First-principles data

compound & symmetry & case & method & distance from the Mn atom to its nearest neighbour, As (charge 0) [Å] & displacement of the Mn atom from the lattice site (charge 0) [Å] & distance from the Mn atom to its nearest neighbour, As (charge -1) [Å] & displacement of the Mn atom from the lattice site (charge -1) [Å] \\
\hline
Ga7AlAs8 & F-43m & Mn on Ga's site, an ordered alloy, on the 4a site with 4 As neighbours at a mean 2.46 Å & DD-RSH-CAM & 2.52 & 0.04 & 2.53 & 0.03 \\